Calculated properties

We ran rev-vdW-DF2 on SiH3OCH3* → SiH2OCH3* + H* on Si-terminated HfSi(210) (b < c < a) and found that its Si-H distance in the transition state (breaking bond) is 2.07 Å, its magnitude of the transition state's imaginary frequency (rigid slab) is 578 cm-1, its net Bader charge on the adsorbate in the transition state is -0.82 e and its zero-point correction to the forward barrier is -0.09 eV.
When SiH3CH3* → SiH2CH3* + H* on the Mo/Si-terminated (110) surface of tetragonal MoSi2 is calculated with rev-vdW-DF2 (remark: an earlier saddle may be higher), the Si-H distance in the transition state (breaking bond) is 2.31 Å, the magnitude of the transition state's imaginary frequency (rigid slab) is 119 cm-1, the net Bader charge on the adsorbate in the transition state is -0.42 e and the zero-point correction to the forward barrier is -0.02 eV.
We ran rev-vdW-DF2 on dissociation of adsorbed Si2H6 into SiH3SiH2* and H* on Si-terminated NiSi2(111) bearing 1.7 PF3 per nm² (1.15 nm² cell) and found that its Si-H distance in the transition state (breaking bond) is 1.67 Å, its magnitude of the transition state's imaginary frequency (rigid slab) is 363 cm-1, its net Bader charge on the adsorbate in the transition state is -0.18 e and its zero-point correction to the forward barrier is -0.10 eV.
We ran rev-vdW-DF2 on SiH4* + Br* → SiH3* + HBr* on ScSi(010) (axes c < a < b) with mixed Sc/Si termination and found that its Si-H distance in the transition state (breaking bond) is 3.18 Å, its H-Br distance in the transition state (forming bond) is 1.48 Å, its magnitude of the transition state's imaginary frequency (rigid slab) is 99 cm-1, its net Bader charge on the adsorbate in the transition state is -1.27 e and its zero-point correction to the forward barrier is -0.13 eV.